Calculated properties

Crystal & Space group & Functional & Remark & Mixing enthalpy with respect to R-3m Mg2ZrAu2Ga2 and R-3m Mg2ZrAg2Ga2 [meV atom⁻¹] \\
\hline
Mg4Zr2Ag3AuGa4 & Pm & vdW-DF3-opt2 & doubtful: it includes the strain energy of another functional's geometry & 0.944 \\